* cubic argentous oxide in Pn-3m, (1 1 1) face, 5.4 Å film: GGA-PBEsol theoretical Eg 0.74 eV [experimental value: bulk Ag2O (Pn-3m): band gap = 1.2 eV (300 K)]
* ordered TiS0.5Se0.75Te0.75 in P3m1, Sb substitutional on Ti (next to 3 S and 3 Se), 6.25% Sb: rVV10 density of states within about 0.4 eV of the Fermi energy 0.635 states/eV per atom
* NiAs-type PtSn, (10-10) face, 3.6 Å film: PET-OMat-S (machine-learned potential) surface formation energy 0.83 J m⁻²
* ordered Sn0.25Ge0.25Si0.5O2 in C2, Sb substitutional on Ge, 1 in 4: GGA-PBEsol total magnetic moment per cell 1 Bohr magnetons, largest single-site spin moment (m_max) 0.192 Bohr magnetons
* Sb2SSeTe in P21/m, (010) surface, 8.1 Å film: GGA-PBEsol theoretical lowest direct bandgap 1.253 eV
* O4 Sn1 Ti1 in Cmmm, (0 1 0) face, 10.1 Å film: rev-vdW-DF2 conduction band minimum below the vacuum level 5.88 eV
* ordered Hg0.2Mg0.8Te in I-4, (1 0 0) face, 20.4 Å film: RPBE conduction band minimum below the vacuum level 4.02 eV
* Mo3 Re1 in P4/mmm, Ta substitutional on Mo (next to 8 Mo), 8.33% Ta: r2SCAN meta-GGA density of states within about 0.4 eV of the Fermi energy 0.719 states/eV per atom
* tantalum monocarbide (TaC), slab model of the (110) surface, about 8 Å thick, with Nb for the outermost Ta: r2SCAN meta-GGA WF 3.71 eV
* Ag1 Ca1 in Cmcm, (0 0 1) face, 13.7 Å film: DFT-LDA (remark: doubtful: it includes the strain energy of another functional's geometry) surface formation energy 0.86 J m⁻²
* ordered Ta0.25Nb0.75As0.5P0.5 in Pmm2: r2SCAN meta-GGA lattice parameter along the a axis 3.377 Å, lattice parameter b 3.410 Å, cell length c 11.61 Å
* β-BaZn2As2 in I4/mmm, neutral missing As atom, 25-atom cell, from the pure elements: GGA-PBE (remark: doubtful: it includes the strain energy of another functional's geometry) E_form 1.92 eV
* α-germanium, (1 1 1) face, 13.1 Å film, hydrogen-capped: GGA-PBEsol conduction band minimum below the vacuum level 4.06 eV
* ordered Mg0.2Cd0.8Se in R3m, (11-20) face, 6.5 Å film: GGA-PBE average nearest-neighbor distance 2.609 Å, film thickness t from the outermost nuclear positions 4.732 Å, shortest interatomic distance 2.530 Å
* Se in P3121: PBE+D3(BJ) lattice parameter along the a axis 4.069 Å, cell length c 5.131 Å [experimental value: a = 4.36, c = 4.95 Å (gray, 298 K)]
* HfSn3Ge2Si2O16 in P1: GGA-PBE (remark: doubtful: it includes the strain energy of another functional's geometry) enthalpy of formation -1.83 eV atom⁻¹
* ordered CuSe0.5Te0.5 in Pmm2, 2D sheet, 1 layer: revPBE+D3(BJ) (remark: doubtful) density of states within about 0.2 eV of the Fermi energy 0.373 states/eV per atom
* YGa2 in P6/mmm, Li substituting for Ga, 1 in 16: GGA-PBEsol lattice parameter along the a axis 4.364 Å, cell length c 3.575 Å, average bond length at the dopant site (3 nearest neighbors) 2.453 Å, lattice volume change on a per-atom basis -3.473 %
* Rh2GeSi in Pmn21: GGA-PBE average volume per atom 14.8 A^3/atom
* ordered In0.5AlGa0.5O3 in R3: PBE+D3 (remark: doubtful: it includes the strain energy of another functional's geometry) alloy formation enthalpy from the R3 parent compounds InGa3O6 and InAl3O6 -4.454 meV atom⁻¹
* CdZnMo2O8 in P2: MS2 (remark: doubtful: it includes the strain energy of another functional's geometry) enthalpy of formation -1.72 eV atom⁻¹
* Cd1 Cl3 I1 Rb2 in Immm: PBE+D3(BJ) harmonic mean of the directional hole effective masses 0.643 m₀
* Fe3 Ga1, slab model of the (111) surface, about 8 Å thick, with Mn for the outermost Fe: GGA-PBE average nearest-neighbor distance 2.574 Å, thickness excluding van der Waals radii 6.582 Å, nearest-neighbour separation between a substitutional atom and the host film 2.592 Å
* PtSSe in P21/m, neutral S vacancy, 24-atom cell, from the pure elements: PET-OMAD-S (machine-learned potential) (remark: doubtful: it includes the strain energy of another functional's geometry) E_form 1.78 eV